First-principles data

RhAsS (space group Pca21) by PBEsol+DMFT => largest lasting moment of a d shell in the paramagnet 0.035 μB, largest instantaneous moment of a d shell 1.178 μB
titanium manganese cobalt germanide (TiMnCoGe) (space group No. 216), (110) facet, 8.1 Å thick by PBEsol+DMFT => largest lasting moment of a d shell in the paramagnet 2.744 μB, largest instantaneous moment of a d shell 3.091 μB
iridium nickel oxide (Ir₂NiO₆) (space group No. 136), (101) facet, 8.0 Å thick by PBEsol+DMFT => largest lasting moment of a d shell in the paramagnet 1.553 μB, largest instantaneous moment of a d shell 1.727 μB
intermetallic ZrCo₄Pd (space group No. 216), neutral point defect Cᵢ, calculated in a cell of 24 atoms by PBEsol+DMFT => largest lasting moment of a d shell in the paramagnet 0.772 μB, largest instantaneous moment of a d shell 1.595 μB
intermetallic NbMo₆ (space group No. 166), (101̄1) facet, 7.6 Å thick by PBEsol+DMFT => largest lasting moment of a d shell in the paramagnet 0.149 μB, largest instantaneous moment of a d shell 1.829 μB, mass enhancement of the quasiparticles 1.130
calcium manganese iodide (CaMn₂I₆) (space group No. 162) by PBEsol+DMFT => largest lasting moment of a d shell in the paramagnet 4.871 μB, largest instantaneous moment of a d shell 4.884 μB
1T-NbS2 (space group P-3m1), C substituting for S, 12.5% C by PBEsol+DMFT => largest lasting moment of a d shell in the paramagnet 0.147 μB, largest instantaneous moment of a d shell 1.675 μB
intermetallic HfCoNi₄ (space group No. 216) by PBEsol+DMFT => largest lasting moment of a d shell in the paramagnet 1.572 μB, largest instantaneous moment of a d shell 1.831 μB
indium manganese zirconium selenide (In₂MnZr₂Se₆) (space group No. 12) by PBEsol+DMFT => largest lasting moment of a d shell in the paramagnet 4.757 μB, largest instantaneous moment of a d shell 4.783 μB
lithium copper manganese selenide (LiCu₃MnSe₄) (space group No. 215), point defect Fe(Mn), substituted fraction x = 1/4 by PBEsol+DMFT => largest lasting moment of a d shell in the paramagnet 3.830 μB, largest instantaneous moment of a d shell 3.966 μB
intermetallic Ta₄CoIr₅Al₆ (space group No. 121) by PBEsol+DMFT => largest lasting moment of a d shell in the paramagnet 0.490 μB, largest instantaneous moment of a d shell 1.514 μB, mass enhancement of the quasiparticles 1.148
strontium cobalt antimonide (SrCo₂Sb₂) (space group No. 139), (100) facet, 8.6 Å thick by PBEsol+DMFT => largest lasting moment of a d shell in the paramagnet 1.154 μB, largest instantaneous moment of a d shell 1.637 μB, mass enhancement of the quasiparticles 2.590
intermetallic Ti₂NbZn₃ (space group No. 123), (110) facet, 6.0 Å thick by PBEsol+DMFT => largest lasting moment of a d shell in the paramagnet 0.855 μB, largest instantaneous moment of a d shell 1.920 μB, mass enhancement of the quasiparticles 1.524
intermetallic MnAl₃ (space group No. 139) by PBEsol+DMFT => largest lasting moment of a d shell in the paramagnet 1.685 μB, largest instantaneous moment of a d shell 2.390 μB
ZrVS4 (space group Pc), P substituting for S (site 3 of 4), 1 in 16 by PBEsol+DMFT => largest lasting moment of a d shell in the paramagnet 1.191 μB, largest instantaneous moment of a d shell 2.008 μB
VGeO₄ (space group No. 109) by PBEsol+DMFT => largest lasting moment of a d shell in the paramagnet 1.013 μB, largest instantaneous moment of a d shell 1.547 μB
magnesium nickel oxide (MgNiO₃) (space group No. 148), neutral point defect V(Ni), calculated in a cell of 40 atoms by PBEsol+DMFT => largest lasting moment of a d shell in the paramagnet 0.060 μB, largest instantaneous moment of a d shell 1.225 μB
intermetallic IrNi₄ (space group No. 87), (110) facet, 11.9 Å thick by PBEsol+DMFT => largest lasting moment of a d shell in the paramagnet 0.437 μB, largest instantaneous moment of a d shell 1.059 μB, mass enhancement of the quasiparticles 1.737
MnFe7 (space group I4/mmm), (100) surface, 5.9 Å film by PBEsol+DMFT => largest lasting moment of a d shell in the paramagnet 3.159 μB, largest instantaneous moment of a d shell 3.431 μB
palladium zinc boride (Pd₆Zn₂B), (111) thin film, thickness: approx. 9 Å, indexing: ordered cell, substitution: Rh for outermost Pd by PBEsol+DMFT => largest lasting moment of a d shell in the paramagnet 0.201 μB, largest instantaneous moment of a d shell 1.200 μB, mass enhancement of the quasiparticles 1.296
intermetallic CoPdNi₂ (space group No. 123), (110) facet, 5.4 Å thick by PBEsol+DMFT => largest lasting moment of a d shell in the paramagnet 1.800 μB, largest instantaneous moment of a d shell 1.939 μB
magnesium vanadium iodide (Mg₂VI₆) (space group No. 12), isolated sheet, 1-layer-thick film by PBEsol+DMFT => largest lasting moment of a d shell in the paramagnet 3.019 μB, largest instantaneous moment of a d shell 3.108 μB
intermetallic MnPd₂Ga (space group No. 139) by PBEsol+DMFT => largest lasting moment of a d shell in the paramagnet 3.869 μB, largest instantaneous moment of a d shell 3.964 μB
intermetallic Ni₅Cu₇ (space group No. 156) by PBEsol+DMFT => largest lasting moment of a d shell in the paramagnet 0.315 μB, largest instantaneous moment of a d shell 1.031 μB
intermetallic TaFeIrAl (space group No. 119), point defect Sn(Al), substituted fraction x = 1/8 by PBEsol+DMFT => largest lasting moment of a d shell in the paramagnet 1.412 μB, largest instantaneous moment of a d shell 2.013 μB
intermetallic ZrRuFeSn (space group No. 216), (110) facet, 11.1 Å thick by PBEsol+DMFT => largest lasting moment of a d shell in the paramagnet 1.721 μB, largest instantaneous moment of a d shell 2.276 μB, mass enhancement of the quasiparticles 2.377
FeGeOS (space group No. 19), (010) facet, 7.2 Å thick by PBEsol+DMFT => largest lasting moment of a d shell in the paramagnet 2.494 μB, largest instantaneous moment of a d shell 2.734 μB
lutetium copper oxide (Lu₂Cu₂O₅) (space group No. 12) by PBEsol+DMFT => largest lasting moment of a d shell in the paramagnet 0.718 μB, largest instantaneous moment of a d shell 0.899 μB
intermetallic Mn₂CoAl (space group No. 216) by PBEsol+DMFT => largest lasting moment of a d shell in the paramagnet 3.168 μB, largest instantaneous moment of a d shell 3.421 μB
BaFeS2O8 (space group P-3), neutral O vacancy (4-fold site), 36-atom cell by PBEsol+DMFT => largest lasting moment of a d shell in the paramagnet 3.863 μB, largest instantaneous moment of a d shell 3.881 μB
strontium palladium phosphide (SrPdP) (space group No. 109) by PBEsol+DMFT => largest lasting moment of a d shell in the paramagnet 0.027 μB, largest instantaneous moment of a d shell 0.665 μB
intermetallic Mn₃FeAl₄ (space group No. 123), neutral point defect Al(Mn) (next to 8 Al and 6 Mn), calculated in a cell of 32 atoms by PBEsol+DMFT => largest lasting moment of a d shell in the paramagnet 2.186 μB, largest instantaneous moment of a d shell 2.708 μB